First-principles data

Task: estimate the DFT-r2SCAN result for a Mo₃Cu gate on a-SiO₂ (remark: a learned potential made the glass).
Answer: effective work function 3.887 eV, work function of the parted electrode 4.128 eV and unrelaxed work of separation 1.101 J/m²

Q: What does DFT-r2SCAN give for largely disordered Zr3Cd on amorphous Al2O3 with 7 O/nm² between them (remark: a learned potential made the glass; this method failed its lab check)?
A: The effective work function is 3.544 eV.

Q: What does DFT-r2SCAN give for a crystalline V₃TaN₄ gate on a-Al₂O₃, with 2 interfacial O atoms per nm² (remark: a learned potential made the glass; this method failed its lab check)?
A: The effective work function is 4.511 eV.

Q: What does DFT-r2SCAN give for crystalline Cu3Mo on amorphous ZrO2 with 7 O/nm² between them (remark: a learned potential made the glass; this method failed its lab check)?
A: The effective work function is 4.598 eV.